* glassy InGaZnO4, In atom (bonded to 6 O; 3.91 Å from the defect) (the lower in coupling of 2 such) at an O vacancy holding one H (charge -1; as H on metal; the missing O was bonded to 2 In and 2 Zn; nearest metals In at 2.0 Å, Zn at 2.0 Å, In at 2.5 Å, Zn at 2.8 Å and Ga at 3.6 Å): r²SCAN (remark: such values missed their lab check, which had only other elements; a learned potential made the glass; it may ionize in a larger cell; metals trap two of the electrons, and in HSE06 such forms are almost never as stable as charge +1; the sign means little, as η is near 1) C_Q(¹¹⁵In) 106 MHz, ηQ 0.97